Calculated properties

## SiH$_3$Cl adsorbed on the Ru/Si-terminated (110) facet of RuSi with CsCl-type structure at an O precoverage of 13.4 per nm², periodic surface cell of 0.97 square nanometres
rev-vdW-DF2 results
remark: this method missed its lab check on clean surfaces; the surface itself rearranges; the layer rearranges into a lower form than its reference; it may split as it lands; the layer has a lower arrangement that the search missed; may include a further rebuilding of the surface
adsorbate binding energy (negative = attractive): -0.34 eV

## Ti(CH$_3$CH(CH$_3$)O)4 on Ti$_5$Si$_3$ (0001), Si/Ti-terminated
r2SCAN+rVV10//rev-vdW-DF2 results
remark: the same calculation in rev-vdW-DF2 missed its lab check; run without spin, with rev-vdW-DF2's change with spin added
adsorbate binding energy (negative = attractive): -4.08 eV
formation energy relative to Ti(s), CH$_4$(g), H$_2$O(g) and H$_2$(g): 1.00 eV

## H$_2$O on EtCp-precovered Rh(111) (1.9 EtCp/nm²), periodic surface cell of 1.57 square nanometres
r2SCAN+rVV10//rev-vdW-DF2 results
remark: the same calculation in rev-vdW-DF2 missed its lab check on clean surfaces; the slab's lower magnetic state isn't used
adsorbate binding energy (negative = attractive): -0.51 eV

## (benzene)(1,3-cyclohexadiene)ruthenium adsorbed on bare RuAl(110), molecular adsorbate, areal density 1.00 nm⁻²
r2SCAN+rVV10 results
remark: this method missed its lab check; partly dissociated, with a bond stretched by over 18%; at best metastable, as a reacted form is lower in r2SCAN+rVV10
electronic adsorption energy ΔE$_{ads}$, exothermic negative: -3.24 eV

## adsorbed BH$_3$ on Mo(110) with preadsorbed N(CH$_3$)$_2$ at 2.7 per nm², periodic surface cell of 1.12 square nanometres
RPBE//rev-vdW-DF2 results
remark: the same calculation in rev-vdW-DF2 missed its lab check on clean surfaces
adsorbate binding energy (negative = attractive): -2.43 eV
ΔΔE_ads vs. clean surface (positive = weaker binding): 0.01 eV

## adsorbed H$_2$O on Ir(111) with preadsorbed PF$_3$ at 2.9 per nm², periodic surface cell of 1.03 square nanometres
optB88-vdW//rev-vdW-DF2 results
remark: the same calculation in rev-vdW-DF2 missed its lab check on clean surfaces
adsorbate binding energy (negative = attractive): -0.57 eV
ΔΔE_ads vs. clean surface (positive = weaker binding): -0.04 eV

## SiBr$_3$N(CH$_3$)$_2$ adsorbed on the Si-terminated HfSi(210) surface (b < c < a)
RPBE//rev-vdW-DF2 results
remark: the same calculation in rev-vdW-DF2 missed its lab check
adsorbate binding energy (negative = attractive): 0.17 eV
formation energy relative to CH$_4$(g), NH$_3$(g), SiH$_4$(g), HBr(g) and H$_2$(g): 0.09 eV

## WCl$_5$/Si(111):Cl, with each top-layer Si bonded to a single Cl, molecular adsorbate, areal density 0.87 nm⁻²
r2SCAN+rVV10 results
remark: not checked against measurements
electronic adsorption energy ΔE$_{ads}$, exothermic negative: -0.37 eV

## TaF5 adsorbed on Si-terminated TaSi2(10-12) precovered with 17.7 Ta per nm², 1.53 nm² cell
rev-vdW-DF2 results
remark: this method missed its lab check on clean surfaces; an adsorbed state may be short-lived; the layer has a lower arrangement that the search missed
adsorbate binding energy (negative = attractive): -4.69 eV
ΔΔE_ads vs. clean surface (positive = weaker binding): -3.97 eV

## MeOH adsorbed on α-cristobalite SiO2(101) with 4.9 OCH3 per nm², molecular adsorbate, areal density 0.61 nm⁻²
rev-vdW-DF2//r2SCAN+rVV10 results
remark: not checked against measurements; distant slab atoms move, so it may depend on the cell's size
electronic adsorption energy ΔE$_{ads}$, exothermic negative: -0.40 eV

## HBr on the (2×2) reconstruction of GaAs(100) with mixed As-S dimers on top, molecular adsorbate, areal density 0.78 nm⁻²
rev-vdW-DF2//r2SCAN+rVV10 results
remark: not checked against measurements
electronic adsorption energy ΔE$_{ads}$, exothermic negative: -0.39 eV

## Al(N(CH3)2)2(acac) adsorbed on Al/Cu-terminated θ-CuAl2(101), acac: acetylacetonate
RPBE//rev-vdW-DF2 results
remark: the same calculation in rev-vdW-DF2 missed its lab check
adsorbate binding energy (negative = attractive): -0.22 eV
formation energy relative to Al(s), CH$_4$(g), H$_2$O(g), NH$_3$(g) and H$_2$(g): 8.65 eV